DFT results

Calculations on CuGa2O6P (C2/c, monoclinic) with HSE yield a calculated smallest direct band-gap energy E_g,dir of 3.20 eV, a calculated band gap with SOC of 3.19 eV, a ρ_calc of 2.87 g cm⁻³ and a formation energy ΔE_cp relative to the most competing phases of 27 meV atom⁻¹.